Calculated properties

Task: estimate the HSE06@PBE result for the (11-20) surface plane of Ca2NH (calcium nitride hydride) (space group No. 164) (10.4 Å thick).
Answer: ionization potential 3.23 eV

Q: What does GGA-PBE give for CoPtGeSi (space group No. 4)?
A: The shortest distance between two atoms is 2.367 Å.

Q: What does GGA-PBE give for RbCuTiPN (space group No. 25) (remark: doubtful: it includes the strain energy of another functional's geometry)?
A: The energy of mixing from RbCuTiN2 and RbCuTiP2 in the P-4m2 structure is 15.88 meV/atom.

Task: estimate the GGA-PBEsol result for the point defect V_Si⁰ in stishovite (silica) (24-atom supercell) (remark: doubtful: the moment doesn't fit the electron count, so bands are partly filled on this k-mesh).
Answer: net spin moment of the cell 3.088 μB and largest spin moment on one atom 0.433 μB

Measurements on Pt3Mn (Pm-3m) find an ordered moment of 3.6 μB (for Mn).
Task: estimate the GGA-PBE result for L12 Pt3Mn.
Answer: density of states within about 0.2 eV of the Fermi level 0.818 states/eV per atom, mean Fermi velocity 4.078 10⁵ m/s, spin polarisation near the Fermi level 23.22 % and largest spin moment on one atom 3.811 μB

Q: What does PBEsol+D3(BJ) give for Zn2PBr (space group P3m1)?
A: The elastic constant C44 is 6.84 GPa and the Poisson's ratio (Hill average) is 0.348.

Task: estimate the GGA-PBE result for the point defect V_O⁰ (next to 1 Hf and 2 Zr) in Zr2HfTiO8 (space group No. 71) (relative to the pure elements, supercell of 36 atoms) (remark: doubtful: it includes the strain energy of another functional's geometry).
Answer: formation energy 6.56 eV

Task: estimate the HSE06@PBE result for the (010) surface of Ga3Al2As5 (space group Cm) (6.0 Å film).
Answer: ionization potential 5.53 eV

In the lab, ZnS (phase not stated) shows an electron affinity of 3.9 eV (300 K).
Q: What does LAK give for the (10-10) surface plane of wurtzite zinc sulphide (16.7 Å thick)?
A: The electron affinity is 3.40 eV.

Q: What does HSE give for the (100) surface plane of InAl2SbAs2 (space group No. 44) (10.5 Å thick)?
A: The ionization potential is 5.32 eV.

Task: estimate the BLYP result for the (010) surface of ZrTiSi2 (space group P21/m) (5.5 Å film).
Answer: density of states within about 0.2 eV of the Fermi level 0.537 states/eV per atom

Task: estimate the GGA-PBEsol result for a (101)-oriented slab of NiFe (parent-cubic {111} orientation, with a thickness of about 10 Å).
Answer: density of states within about 0.2 eV of the Fermi level 0.887 states/eV per atom, spin polarisation near the Fermi level -55.14 % and largest spin moment on one atom 2.733 μB

Task: estimate the optB86b-vdW result for the (100) surface plane of TiSiO4 (titanium orthosilicate) (space group No. 31) (8.5 Å thick).
Answer: electron affinity 4.31 eV

Task: estimate the r2SCAN+D4 result for the point defect P_Al⁰ (next to 3 P and 1 Sb) in ordered AlP0.5Sb0.5 (space group No. 160) (relative to the pure elements, supercell of 28 atoms).
Answer: formation energy 2.80 eV

Q: What does SevenNet-l3i5+D3(BJ) (machine-learned potential) give for the point defect V_Sr⁰ (next to 6 Sn) in SrInSn (space group No. 194) (relative to the pure elements, supercell of 36 atoms)?
A: The formation energy is 2.51 eV.

Task: estimate the GGA-PBE result for a (111)-oriented slab of Fe (iron) (about 8 Å thick, with manganese in place of the outermost iron) (remark: doubtful).
Answer: work function 5.14 eV